Calculated properties

When carbon-site nitrogen (N<sub>C</sub>) (site 6 of 6) in GeSi<sub>5</sub>C<sub>6</sub> (No. 156) (substitution level 1/24) is calculated with DFT (PBE) (remark: doubtful), the total magnetization of the cell is 0.122 Bohr magnetons and the largest on-site spin moment is 0.009 Bohr magnetons. We ran DFT (PBEsol) on the (110) surface of CaB6 (Pm-3m) (5.9 Å film) (remark: doubtful) and found that its work function is 5.09 eV. Experiment gives CaB6 (Pm-3m) a work function of 2.86 eV (Richardson constant 2.6 A/cm2K2). When the (001) surface of InCl (Cmcm) (15.8 Å film) is calculated with r2SCAN meta-GGA, the CBM depth below vacuum is 3.26 eV. We ran PBE+D3 on selenium-site arsenic (As<sub>Se</sub>) in β-indium monoselenide (substitution level 1/16) and found that its theoretical energy gap between occupied and unoccupied states is 0.000 eV.